Computed values

| Formula | Symmetry | Functional | Result |
|---|---|---|---|
| IO$_{6}$SrTl | No. 149 | DFT (r2SCAN) | distance to the next valence band 0.00 eV |
| CsSSeY | No. 186 | r2SCAN+rVV10 shifted to the HSE06 gap | refractive index at long wavelengths 2.22; electronic permittivity 4.93; refractive index at 589 nm 2.34; birefringence at long wavelengths 0.049; birefringence at 589 nm 0.067; Abbe number 14 |
| HLaLiSb | No. 129 | DFT (r2SCAN) | distance to the next valence band 0.47 eV |
| NO$_{2}$Zr$_{6}$ | No. 58 | DFT (r2SCAN) | states at the Fermi level 0.50 per eV per atom |